We ran LDA on Cl<sub>2</sub>Ir<sub>2</sub>OS (Pm) (remark: doubtful: the cell and its end members may not have kept one structure) and found that its alloy formation enthalpy from the P3m1 parent compounds IrSCl and IrOCl is 12.75 meV/atom.